Simulation summary

We ran DFT (r2SCAN) on CoNi2Si3P6 (C2) and found that its energy of formation is -0.28 eV per atom.

When Li2MgZrSe4 (P2/m) is calculated with DFT-PBEsol, the energy of formation is -1.31 eV per atom.

When LuBiO4 (P2/c) is calculated with DFT (r2SCAN), the energy of formation is -2.22 eV per atom.

We ran DFT (r2SCAN) on NaLuTe2 (R-3m) and found that its energy of formation is -1.51 eV per atom.

When Pd3Te2 (R32) is calculated with DFT (r2SCAN), the energy of formation is -0.40 eV per atom.

When NbCu3 (I4/mmm) is calculated with DFT (r2SCAN), the energy of formation is 0.10 eV per atom.

We ran r2SCAN+D3(BJ)-ATM on ScPd4InGa2 (P4/mmm) and found that its energy of formation is -0.72 eV per atom.

When Zn2GaPN4 (I-4) is calculated with DFT-PBEsol, the energy of formation is -0.54 eV per atom.

When PdNiSi (P42/mmc) is calculated with DFT (r2SCAN), the energy of formation is -0.45 eV per atom.

When ZrTaTi2 (Fm-3m) is calculated with MACE-MPA-0 (machine-learned potential), the energy of formation is 0.12 eV per atom.

When La2YScO6 (P1) is calculated with MACE-MPA-0 (machine-learned potential), the energy of formation is -3.65 eV per atom.

We ran PET-OMAD-S (machine-learned potential) on Ti4CP2N (P-3m1) and found that its energy of formation is -1.38 eV per atom.

We ran DFT (r2SCAN) on PbGeSi4 (Imm2) and found that its energy of formation is 0.21 eV per atom.

When ZnPbSn2S2Se2 (P2/m) is calculated with DFT (r2SCAN), the energy of formation is -0.44 eV per atom.

When ZnZrPbO5 (P-1) is calculated with DFT (r2SCAN), the energy of formation is -2.07 eV per atom.

We ran hybrid DFT (HSE06) on TiAu2Cu (P4/mmm) and found that its energy of formation is -0.28 eV per atom.

When Mg2HgZn3Te6 (P3m1) is calculated with DFT-PBEsol, the energy of formation is -0.48 eV per atom.

When HfNb2C3 (P-3m1) is calculated with DFT-PBEsol, the energy of formation is -0.52 eV per atom.

We ran DFT-PBEsol on Zn3InAl (P63mc) and found that its energy of formation is 0.11 eV per atom.

We ran PET-MAD-S 1.6 (machine-learned potential) on PtAg5 (P-6m2) and found that its energy of formation is -0.01 eV per atom.

We ran PET-MAD-S 1.6 (machine-learned potential) on BaCaAg2Te2F2 (P4mm) and found that its energy of formation is -2.14 eV per atom.

We ran hybrid DFT (HSE06) on L12 Ni3Pd (Pm-3m) and found that its energy of formation is -0.17 eV per atom.

We ran optB86b-vdW on ZrTiNbN3 (P312) and found that its energy of formation is -1.43 eV per atom.

When ZrAg2Au (I4/mmm) is calculated with optB88-vdW (remark: doubtful: it includes the strain energy of another functional's geometry), the energy of formation is -0.17 eV per atom.

We ran DFT (LDA) on TaNbMo2C2 (P3m1) (remark: doubtful: it includes the strain energy of another functional's geometry) and found that its energy of formation is -0.40 eV per atom.

When Y6AsPS4 (C2/m) is calculated with hybrid DFT (HSE06), the energy of formation is -2.12 eV per atom.

When CaY3Au4Li4 (Cm) is calculated with DFT (r2SCAN), the energy of formation is -0.57 eV per atom.

When FrTl2NbSe2S2 (Fmm2) is calculated with r2SCAN+D3(BJ)-ATM, the energy of formation is -0.98 eV per atom.

We ran vdW-DF-cx on Hf2Zr2Se5Te3 (Pm) (remark: doubtful: it includes the strain energy of another functional's geometry) and found that its energy of formation is -1.15 eV per atom.

We ran SCAN on SrMg2InSn (I4mm) and found that its energy of formation is -0.51 eV per atom.

We ran DFT (r2SCAN) on Lu2C3N6 (C2/m) and found that its energy of formation is -0.93 eV per atom.

When In3Ga3Sb2AsP3 (Cm) is calculated with hybrid DFT (HSE06), the energy of formation is -0.29 eV per atom.